DFT results

We ran r²SCAN+rVV10 on GaCl3 on fluorinated bixbyite In2O3(111) (10.1 F/nm²) (not dissociated, surface concentration 0.56E14 cm-2) (remark: one of several forms of this termination; a bond of the surface opens) and found that its shortest bond from adsorbate Cl to surface In is 2.68 Å, its shortest bond from adsorbate Ga to surface F is 1.85 Å and its largest change in Ga-Cl bond length on adsorption is 0.104 Å.

We ran ωB97M-V/SMD//B3LYP-D4 on the aqueous cleavage of the B-O bond of B(OH)2-OSi(OH)3 (a cluster model of borosilicate glass) by H2O2 (keeping its O-O bond) (3 further explicit waters, etchant at 1 mol/L, associative path) (remark: this method missed its lab check) and found that its gas-phase electronic part of the Gibbs energy barrier at 25 °C is 1.8 kJ/mol, its continuum solvation part of the Gibbs energy barrier at 25 °C is -8.1 kJ/mol, its zero-point part of the Gibbs energy barrier at 25 °C is 1.9 kJ/mol, its thermal enthalpy part of the Gibbs energy barrier at 25 °C is -6.7 kJ/mol and its entropic (-TΔS) part of the Gibbs energy barrier at 25 °C is 68.7 kJ/mol.

We ran DFT-HSE06 on free-standing ML GaSe containing one (OH)_Se center (remark: such values missed their lab check) and found that its transition level above valence band (+1/0) is 1.64 eV, its transition level below conduction band (+1/0) is 1.21 eV, its transition level relative to the vacuum level (+1/0) is -4.67 eV, its transition level above valence band (0/-1) is 1.93 eV, its transition level below conduction band (0/-1) is 0.92 eV and its transition level relative to the vacuum level (0/-1) is -4.38 eV.

We ran B2GP-PLYP-D3(BJ)//ωB97X-D3(BJ) on the reaction CoH(CO)(g) + e⁻ → CoH⁻(g) + CO(g) (remark: not checked against measurements; a ground state's spin is unsure) and found that its thermochemical threshold energy at 0 K is 1.66 eV.

We ran PBEsol ΔSCF on r²SCAN+rVV10 geometries on a surface Zn atom (bonded to 3 O, and to N of the adsorbate; 1.5 Å below the adsorbate-free surface's top heavy atom) beside intact adsorbed trisilylamine on InGaZnO4 (amorphous, bare surface) (adsorbed at a surface density of 0.86 × 10¹⁴ per cm²) (remark: its lab check passed, but had no case like this; one small patch, and a learned potential made the glass; at best metastable, as a reacted form is lower) and found that its core-level Zn 2p3/2 binding-energy shift (relative to the substrate's own line) is 0.28 eV.

When the second transition state in the aqueous cleavage of the Si-O bond of Si(NH2)3-OSiH3 (a cluster model of silicon oxynitride) by water (3 further explicit waters, in pure water, associative path; at this point: 2 H transfers) is calculated with B3LYP-D4/C-PCM, the Si-O distance (bond to the leaving group) is 1.719 Å and the magnitude of the imaginary frequency is 656 cm-1.

We ran r²SCAN+rVV10 on substitutional Fe on the Ti site at the 180° domain wall lying in the (100) plane of tetragonal PbTiO3 (SrTiO3-clamped a and b axes, net charge -1 on the defect, crystal coordinates (0.5, 0.5, 0.5) in the non-polar parent cell, defect density on the wall 1 per 65 Å², wall moving as a whole flat front) (remark: not checked against measurements) and found that its barrier for the same area of wall without the defect is 0.317 eV.

We ran harmonic transition-state theory on rev-vdW-DF2 on the loss of one O atom from adsorbed HCOOH to the Ru(0001) surface, leaving CHOH* and O*, at a CO precoverage of 5.9 per nm² (surface cell area 1.02 nm²) (remark: this method missed its lab check on clean surfaces' barriers; any barrier to entering the layer is left out) and found that its log10 of the reaction probability per collision from the gas (300 °C, if the layer doesn't block it) is -4.1.

When the reaction [C5H9O2]* + HfCp(NMe2)3 → NMe2* + [C5H9O2]Hf(C5H5)(NMe2)2* (HfCp(NMe2)3 = (cyclopentadienyl)tris(dimethylamido)hafnium) at a full inhibitor layer of pivalic acid (bound by tBuCOOH + OH* → C5H9O2* + H2O; 3.3 per nm²), less one molecule per cell, on a-HfO2 with a surface OH coverage of 6.7 per nm² (1.19 nm² supercell, gas pressure 10 Pa) is calculated with transition-state theory on ωB97M-V//r²SCAN+rVV10 (remark: not checked against measurements; an unconfirmed saddle; one patch of a glass that a learned potential made; with estimated vibrations), the Arrhenius activation energy of the reaction from the adsorbed state (250 °C) is 1.89 eV, the log10 of the rate constant of the reaction from the adsorbed state in s⁻¹ (250 °C) is -8.7 and the log10 of the reaction probability per collision (250 °C) is -16.7.

When the reaction La* + 3 F* + NMe3(g) → La vacancy + LaF3(NMe3)(g) at a top La atom (originally bonded to 9 F) on (0001) facet of LaF3 (1.33 nm² surface cell) is calculated with rev-vdW-DF2//r²SCAN+rVV10 (remark: not checked against measurements), the overall reaction energy per atom removed is 4.25 eV.

We ran detailed balance with unit sticking on rev-vdW-DF2 on atomic F adsorbed on Si/Ti-terminated C54-TiSi2(131) (axes a < b < c) (remark: this method missed its lab check on binding energies) and found that its log10 of the desorption rate constant in s⁻¹ (200 °C) is -47.8, its log10 of the desorption rate constant in s⁻¹ (300 °C) is -37.0 and its log10 of the desorption rate constant in s⁻¹ (400 °C) is -29.4.

We ran ωB97M-V/SMD//B3LYP-D4 on the aqueous cleavage of the Si-N bond of Si(SiH3)(NH2)2-NHSiH3 (a cluster model of silicon-rich nitride) by HF (3 additional explicit H₂O, etchant at 1 mol L⁻¹, associative reaction path) (remark: this method missed its lab check) and found that its Gibbs energy of the reactant complex relative to the separated reactants (25 °C) is 8.5 kJ/mol, its Gibbs energy of the first intermediate relative to the separated reactants (adduct, 25 °C) is -46.6 kJ/mol, its Gibbs energy of the second intermediate relative to the separated reactants (adduct, 25 °C) is 1.9 kJ/mol, its Gibbs energy of the third transition state relative to the separated reactants (Si-O forms, 25 °C) is 25.9 kJ/mol, its Gibbs energy of the third intermediate relative to the separated reactants (adduct, 25 °C) is -46.9 kJ/mol and its Gibbs energy of the fourth intermediate relative to the separated reactants (adduct, 25 °C) is -12.6 kJ/mol.